formula; symmetry; system; method; remark; result
NiSi; Pnma; Hf on Ni's site, rich limits set by the pure elements or spontaneous vacancies, ignoring other compounds; optB86b-vdW on r²SCAN geometries; not checked against measurements; "dissolution energy of Hf from bulk Hf (Ni-rich) 2.16 eV; dissolution energy of Hf from bulk Hf (Si-rich) 1.18 eV"
TaN; P-62m; Os incorporated on the Ta sublattice, the lowest of the inequivalent sites; r2SCAN; "not checked against measurements; may not be converged with the cell's size"; solution energy of Os relative to bulk Os and bulk Ta 4.14 eV
an extra Au atom in hydrogenated amorphous silicon carbonitride (SiCN:H) with 39% H; -; charge +3, Fermi level at mid-gap, mean over cells' lowest sites; PBEsol on r²SCAN geometries; "not checked against measurements; the glass is a bond-switching model; charge or spin leaves the guest in some cells; an electronic state is unsure; this method may prefer other sites"; "solution energy with bulk gold as the reference state 6.84 eV; insertion energy relative to an isolated Au atom 3.11 eV"
Al₃Ru₂; I4/mmm; Fe incorporated on the Al sublattice, the lowest of the inequivalent sites, rich limits set by the pure elements or spontaneous vacancies, ignoring other compounds; optB86b-vdW on r²SCAN geometries; not checked against measurements; "dissolution energy of Fe from bulk Fe (Ru-rich) 0.44 eV; dissolution energy of Fe from bulk Fe (Al-rich) 1.55 eV"
AlTiN₂; I4₁/amd; Fe incorporated on the Ti sublattice, an ordered alloy; PBEsol on r²SCAN geometries; not checked against measurements; solution energy of Fe relative to bulk Fe and bulk Ti 3.70 eV
IrO2; P42/mnm; Co on O's site; PBEsol on r²SCAN geometries; not checked against measurements; Co impurity formation energy, referenced to bulk Co and O₂ 5.16 eV
AlTa₂C; P6₃/mmc; vanadium incorporated on the Al sublattice; RPBE on r²SCAN geometries; not checked against measurements; solution energy of V relative to bulk V and bulk Al 0.96 eV
Mo interstitial in a-Y₂O₃; -; charge +3, Fermi level at mid-gap, mean over cells' lowest sites; PBEsol on r²SCAN geometries; "not checked against measurements; a learned potential made the glass; the glass settled further in some cells"; "solution energy with bulk molybdenum as the reference state 1.20 eV; insertion energy relative to an isolated Mo atom -5.91 eV"
WC; P-6m2; Ca on W's site, rich limits set by the pure elements or spontaneous vacancies, ignoring other compounds; optB86b-vdW on r²SCAN geometries; "not checked against measurements; may not be converged with the cell's size"; "dissolution energy of Ca from bulk Ca (W-rich) 5.48 eV; dissolution energy of Ca from bulk Ca (C-rich) 4.99 eV"
RhSi; Pnma; Sb incorporated on the Si sublattice; PBEsol on r²SCAN geometries; not checked against measurements; solution energy of Sb relative to bulk Sb and bulk Si 1.55 eV
W₂C; P-31m; Be incorporated on the W sublattice, rich limits set by the pure elements or spontaneous vacancies, ignoring other compounds; optB86b-vdW on r²SCAN geometries; not checked against measurements; "dissolution energy of Be from bulk Be (W-rich) 0.77 eV; dissolution energy of Be from bulk Be (C-rich) 0.69 eV"
Pd₂Si; P-62m; Sc incorporated on the Si sublattice, the lowest of the inequivalent sites, rich limits set by the pure elements or spontaneous vacancies, ignoring other compounds; PBEsol on r²SCAN geometries; not checked against measurements; "dissolution energy of Sc from bulk Sc (Pd-rich) -2.22 eV; dissolution energy of Sc from bulk Sc (Si-rich) 0.07 eV"
Ta₂C; P-3m1; Zn at an interstitial site; optB86b-vdW on r²SCAN geometries; not checked against measurements; E_sol(Zn) vs. bulk Zn 4.60 eV
ZrSi2; Cmcm; Fe on Si's site, the lowest of the inequivalent sites; r2SCAN; not checked against measurements; solution energy of Fe relative to bulk Fe and bulk Si 0.90 eV
MoP; P-6m2; Cl at a vacancy trap on the Mo sublattice, Cl next to 2 Mo and 6 P, including the vacancy's formation, Cl taken from HCl with release of H2, removed Mo referred to the pure element; r2SCAN; not checked against measurements; "E_sol (no ZPE) 6.09 eV; solution energy E_sol including zero-point energy 6.10 eV"
RuSi; Pm-3m; Pd on Si's site; RPBE on r²SCAN geometries; "not checked against measurements; may not be converged with the cell's size"; solution energy of Pd relative to bulk Pd and bulk Si 1.69 eV